DFT results

When a chlorine-for-selenium substitution (Cl$_{\mathrm{Se}}$) in Cu$_2$GePdSe$_4$ (No. 121) (1 in every 16 substituted) is calculated with LDA, the average DOS within approximately ±0.4 eV of the Fermi level is 0.485 states/eV per atom. When a neutral Au vacancy (next to 1 Au and 6 Sn) in Au6CuInSn8 (P-3m1) (48-atom cell) is calculated with HSE06, the average DOS within approximately ±0.4 eV of the Fermi level is 0.323 states/eV per atom.